| formula | space group | system | lab value | functional | remark | effective mass of electrons [m_e] |
|---|---|---|---|---|---|---|
| MgVAsO6 | Cm | at 1.5 GPa | - | PBEsol | - | 4.27 |
| MgZn5O6 | Cm, no. 8 | - | - | PBEsol | - | 0.19 |
| NaBaTiNbO6 | F-43m, no. 216 | - | - | mBJ | doubtful | 0.65 |
| MnI2 (manganese(II) iodide) | C2/m, no. 12 | uniaxial [010] strain of -1.6% | - | rev-vdW-DF2 | doubtful | 1.54 |
| Pb2ScTaS6 | C2/m, no. 12 | - | - | PBE | doubtful | 0.45 |
| In4Se3S | - | sheet, +2.4% biaxial strain in its plane | - | SCAN | - | 0.20 |
| gamma-silicon nitride | Fd-3m, no. 227 | under an applied pressure of 6 GPa | Si3N4 (amorphous): electron mass 0.5 m_e (film, approximate value) | r2SCAN | - | 0.38 |
| Mg2PBr | P3m1 | - | - | SCAN | - | 0.24 |
| ordered SbOCl0.5Br0.5 | - | atomically thin sheet, ε_yy = +4.8%, other strain components zero, y in-plane and ⊥ shortest lattice vector | - | LDA | - | 0.28 |
| rorisite (CaFCl) | - | +2.4% biaxial strain parallel to (100) | - | AM05 | - | 0.83 |
| BaB2S4 | Cc | +2.4% biaxial strain in the (100) plane | - | PBEsol | doubtful: the k-points may have missed a band edge, or a crossing of bands | 1.07 |
| Rb4Si2GeCS2 | Cm | - | - | PBEsol+D3(BJ) | - | 0.60 |
| AlBN2 | P3m1 | at 8 GPa | - | PBEsol | - | 0.48 |
| Ga2AlPAs2 | I-4m2, no. 119 | - | - | r2SCAN | doubtful | 0.11 |
| TlGaS2 (thallium gallium disulfide) | P-6m2, no. 187 | - | - | PBEsol+D3 | doubtful: the gap is so narrow that the bands may be inverted | 0.07 |
| Ca2OF2 | Cmmm, no. 65 | - | - | r2SCAN | - | 0.63 |
| ordered Sr0.5Ca0.5SnO3 | P4/mmm, no. 123 | - | - | PW91 | - | 0.22 |
| ordered GeS0.25Se0.75 | Pm, no. 6 | - | - | rev-vdW-DF2 | - | 0.23 |
| Ge4S2SeTe | Pm | +2% biaxial strain in the (001) plane | - | GLLB-SC | - | 0.28 |
| ordered ZnSnP1.5As0.5 | C2, no. 5 | - | - | GLLB-SC | - | 0.08 |
| ordered Mg0.5Zn0.5S0.5Se0.5 | P3m1, no. 156 | +2.4% biaxial strain parallel to (0001) | - | GLLB-SC | - | 0.18 |
| In5ScN6 | R3, no. 146 | in the In5AlN6 lattice | - | PBEsol | - | 0.12 |
| Cu2PbGeS4 | I-4, no. 82 | -1.2% biaxial strain parallel to (001) | - | WC | - | 0.45 |
| ScAl3O6 | R3 | - | - | PBE | doubtful | 2.67 |